{"formula": "monoclinic La₂PdScO₆", "sg": "C2/m", "xc": "r²SCAN", "enthalpy of formation [eV/atom]": -2.95}
{"formula": "L12 HfRh₃", "xc": "r²SCAN", "enthalpy of formation [eV/atom]": -0.78}
{"formula": "EuS", "sg": "Pm-3m", "xc": "r²SCAN", "enthalpy of formation [eV/atom]": -2.12, "lab value": "EuS (cubic, Fm-3m): formation enthalpy = -451.9 kJ/mol, or -2.342 eV/atom (298 K)"}
{"formula": "monoclinic CsLiCrO₄", "sg": "P2₁/c", "xc": "r²SCAN", "enthalpy of formation [eV/atom]": -2.17}
{"formula": "Ag5Sb", "sg": "P-62m", "xc": "r²SCAN", "enthalpy of formation [eV/atom]": 0.04}
{"formula": "monoclinic Li₂CeSmSe₄", "sg": "P2/m", "xc": "r²SCAN", "enthalpy of formation [eV/atom]": -1.93}
{"formula": "La2RhPt3Si4", "sg": "P-4m2", "xc": "r²SCAN", "enthalpy of formation [eV/atom]": -1.18}
{"formula": "Li7Co5O12", "sg": "P-1", "xc": "r²SCAN+U", "enthalpy of formation [eV/atom]": -1.69}
{"formula": "orthorhombic FeCoPt₂", "sg": "Pmm2", "xc": "r²SCAN", "enthalpy of formation [eV/atom]": -0.25}
{"formula": "cubic ZrIrPdZn", "sg": "F4̄3m", "xc": "r²SCAN", "enthalpy of formation [eV/atom]": -0.70}
{"formula": "monoclinic SrEuI₄", "sg": "P2/m", "xc": "r²SCAN+rVV10", "enthalpy of formation [eV/atom]": -1.89}
{"formula": "C8H10N16O5", "sg": "C2/c", "xc": "r²SCAN+rVV10", "enthalpy of formation [eV/atom]": -0.06}
{"formula": "monoclinic Hf₂Ta₄C₃P₃", "sg": "C2/c", "xc": "r²SCAN", "enthalpy of formation [eV/atom]": -1.00}
{"formula": "orthorhombic Mo₅Fe", "sg": "Cmmm", "xc": "r²SCAN", "enthalpy of formation [eV/atom]": 0.10}
{"formula": "triclinic Pd₈SnAs₂", "sg": "P1̄", "xc": "r²SCAN", "enthalpy of formation [eV/atom]": -0.42}
{"formula": "monoclinic CmPO₄", "sg": "P2₁/c", "xc": "r²SCAN", "enthalpy of formation [eV/atom]": -3.16}